DFT results

dissociation of adsorbed HCOOH into adsorbed HCOO and H on CH<sub>2</sub>CHCH<sub>2</sub>-precovered Rh(111) (3.0 CH<sub>2</sub>CHCH<sub>2</sub> per nm²), lateral cell area: 1.01 nm² by harmonic transition-state theory on RPBE//rev-vdW-DF2 (remark: any barrier to entering the layer is left out) → decadic logarithm of the reactive sticking coefficient at 300 °C in the absence of blocking by the layer -7.9
reaction HI* → H* + I* on Ir(111) precovered with 2.5 Me-amd per nm², 1.61 nm² cell, Me-amd: N,N'-dimethylacetamidinate by harmonic transition-state theory on optB88-vdW//rev-vdW-DF2 (remark: the same calculation in rev-vdW-DF2 missed its lab check on clean surfaces' barriers; any barrier to entering the layer is left out; the saddle is mainly another motion than the bond's breaking) → decadic logarithm of the reactive sticking coefficient at 300 °C in the absence of blocking by the layer 0.0